Task: estimate the HSE06 result for N substituting for O (next to 1 V) in CaV2O5 (Pmmn) (1 in 20) (remark: not the ground state).
Answer: ΔE_sub 3.62 eV

Q: What does SOGGA give for Pd substituting for Li in CsLi2BiBr6 (R-3) (1 in 6) (remark: doubtful: it includes the strain energy of another functional's geometry)?
A: The ΔE_sub is 3.65 eV.

Q: What does PET-MAD-S 1.6 (machine-learned potential) give for Zn substituting for Mg (4-fold site) in Ba2Mg3In4Al (C222) (1 in 9)?
A: The ΔE_sub is 0.22 eV.

Task: estimate the LDA result for substitutional Ge on the As site in Bi3AsS3 (P21/m) (1-in-4 replacement) (remark: doubtful: it includes the strain energy of another functional's geometry).
Answer: ΔE_sub 0.97 eV

Q: What does AM05 give for substitutional Pt on the Zn site in ZnO (F-43m) (1-in-16 replacement)?
A: The ΔE_sub is 5.62 eV.

Q: What does r2SCAN give for Ga substituting for Hg in MgCd2HgTe4 (I-42m) (1 in 4) (remark: doubtful)?
A: The ΔE_sub is 0.34 eV.

Task: estimate the r2SCAN+rVV10 result for Ag substituting for Ni (5-fold site) in La2PtNi3As4 (C222) (1 in 9).
Answer: ΔE_sub 1.29 eV

Task: estimate the GAM result for Si substituting for C (next to 3 Hf and 3 Zr) in Hf3ZrC2N2 (R3m) (1 in 8).
Answer: ΔE_sub 2.49 eV

Task: estimate the PBEsol result for substitutional Sb on the Sn site in CrSnO2 (P63/mmc) (1-in-8 replacement).
Answer: ΔE_sub 0.47 eV

Task: estimate the LDA result for substitutional Te on the Se site in PtBi2Se (R-3m) (1-in-7 replacement) (remark: doubtful: it includes the strain energy of another functional's geometry).
Answer: ΔE_sub 0.35 eV

Q: What does LDA give for substitutional As on the Te site (site 1 of 2) in ordered PbSe0.625Te0.375 (C2/m) (1-in-9 replacement) (remark: doubtful: it includes the strain energy of another functional's geometry)?
A: The ΔE_sub is 1.25 eV.

Q: What does rev-vdW-DF2 give for substitutional Zr on the Al site in WAl12 (Im-3) (1-in-24 replacement) (remark: doubtful: it includes the strain energy of another functional's geometry)?
A: The ΔE_sub is -0.01 eV.